Within r²SCAN, against HSE06's band edges, lithium in an interstitial position (Li_i) in InBi3O6 (R-3) is found to have a defect's donor level, below the conduction-band bottom of 0.52 eV, a defect's acceptor level, above the valence-band top of 2.91 eV and a defect's deepest level, from the nearer band edge of 0.52 eV.
Substitutional sulfur (SSi) in open-framework Si (Si24) (Cmcm) was studied in r²SCAN, against HSE06's band edges, where its defect's donor level, below the conduction-band bottom equals 0.52 eV, its defect's acceptor level, above the valence-band top equals 0.95 eV and its defect's deepest level, from the nearer band edge equals 0.52 eV.
Zinc in an interstitial position (Zn_i) in Ti4Sr3BaO12 (I4mm) was studied in a hydrogen-like model (on r²SCAN's band mass) (remark: a hydrogen-like estimate), where its defect's donor level, below the conduction-band bottom equals 0.00 eV and its defect's deepest level, from the nearer band edge equals 0.00 eV.
Within r²SCAN, against HSE06's band edges, hydrogen in an interstitial position (H_i) in Ag3PSe4 (Pmn2_1) is found to have a defect's donor level, below the conduction-band bottom of 0.62 eV, a defect's deepest level, from the nearer band edge of 0.62 eV, a defect's acceptor level, above the valence-band top of 0.79 eV and a formation energy of interstitial H⁺ at the valence-band top of 0.82 eV.
Within a hydrogen-like model (on r²SCAN's band mass), a tungsten substitutional on antimony (WSb) in Ag3SbS4 (Pmn2_1) (remark: a hydrogen-like estimate) is found to have a defect's donor level, below the conduction-band bottom of 0.02 eV and a defect's deepest level, from the nearer band edge of 0.02 eV.
Fluorine in an interstitial position (F_i) in Cd4MgSe5 (I-4) was studied in r²SCAN+rVV10, against HSE06's band edges, where its defect's donor level, below the conduction-band bottom equals 1.57 eV, its defect's acceptor level, above the valence-band top equals 0.37 eV and its defect's deepest level, from the nearer band edge equals 0.37 eV.
Within r²SCAN+rVV10, against HSE06's band edges, a phosphorus substitutional on sulfur (PS) in Nd3NS3 (Pnma) (remark: 4f levels left out) is found to have a defect's donor level, below the conduction-band bottom of 1.18 eV and a dopant acceptor level above the valence-band top of 0.76 eV.
Interstitial Be in zircon-type ScPO4 (I41/amd) was studied in r²SCAN, against HSE06's band edges, where its defect's donor level, below the conduction-band bottom equals 1.29 eV, its defect's acceptor level, above the valence-band top equals 6.00 eV and its defect's deepest level, from the nearer band edge equals 1.29 eV.